DFT results

Within LDA, the neutral V(S) defect (next to 3 Hf) in HfSnS2Te2 (space group P3m1) (supercell size: 24 atoms, reference: pure elements) (remark: doubtful: it includes the strain energy of another functional's geometry) is found to have a defect formation energy of 4.5 eV.

Within HSE06, a neutral Ge vacancy (4-fold site) in Ru3Ge7 (space group Im-3m) (40-atom cell, Ge-rich) (remark: doubtful: it includes the strain energy of another functional's geometry) is found to have a defect formation energy of 2.5 eV.

The neutral Ti(Ru) defect in Ti2RuPt5 (space group Pbam) (supercell size: 32 atoms, reference: pure elements) was studied in PBEsol, where its defect formation energy equals -0.6 eV.

The neutral Sc(In) defect in ScCo2In (space group P4/mmm) (supercell size: 32 atoms, reference: pure elements) was studied in r2SCAN, where its defect formation energy equals -0.5 eV.

Within r2SCAN, the neutral Ca(i) defect in Sr4CaAl9 (space group R-3m) (supercell size: 28 atoms, reference: pure elements) is found to have a defect formation energy of 0.6 eV.

Within PET-OMat-S (machine-learned potential), a neutral Mn vacancy (6-fold site) in Mn2RhSe4 (space group P1) (35-atom cell, from the pure elements) is found to have a defect formation energy of 0.3 eV.

The neutral V(In) defect (5-fold site) in CaPd2In7 (space group I4/mmm) (supercell size: 30 atoms, reference: pure elements) was studied in r2SCAN+D3(BJ), where its defect formation energy equals 1.4 eV.

A neutral Li interstitial in HfSiC2 (space group P-4m2) (32-atom cell, from the pure elements) was studied in WC (remark: doubtful: it includes the strain energy of another functional's geometry), where its defect formation energy equals -0.1 eV.

A neutral Al vacancy in Zn3Ga3Al (space group R-3) (28-atom cell, from the pure elements) was studied in HSE06 (remark: doubtful: it includes the strain energy of another functional's geometry), where its defect formation energy equals 0.3 eV.

The neutral V(Y) defect in Y3AgIn5 (space group P31m) (supercell size: 27 atoms, reference: pure elements) was studied in PBEsol, where its defect formation energy equals 2.5 eV.

A neutral C interstitial in ZrPtIn5 (space group P4/mmm) (28-atom cell, from the pure elements) was studied in PET-OMat-S (machine-learned potential), where its defect formation energy equals 2.8 eV.

A neutral Mo vacancy (site 1 of 2) in NbWMo2C2 (space group P21) (24-atom cell, from the pure elements) was studied in MACE-MPA-0 (machine-learned potential), where its defect formation energy equals 3.0 eV.